Simulation summary

MgAl3GeN5 (P21, No. 4)
functional: PBEsol
algebraically smallest principal piezoelectric strain constant under a polar-axis field: -2.9 pC/N
k²_max (thickness-shear mode): 7.3 %
largest thin-film transverse piezoelectric coefficient e31,f: 1.09 C/m²
maximum piezoelectric energy-harvesting FOM (e31,f)²/(ε_0ε_r): 12.9 GPa